Computed values

r2SCAN predicts that Ca$_3$Zn$_8$Al (R3m, no. 160) has a states at the Fermi level per eV per atom of its element (Ca 3d) of 0.57, a states at the Fermi level per eV per atom of its element (Zn 3d) of 0.009 and a states at the Fermi level per eV per atom of its element (Al 3p) of 0.37.
r2SCAN predicts that VMn2Co5 (I4/mmm) has a states at the Fermi level per eV per atom of its element (V 3d) of 1.28, a states at the Fermi level per eV per atom of its element (Mn 3d) of 0.28 and a states at the Fermi level per eV per atom of its element (Co 3d) of 0.44.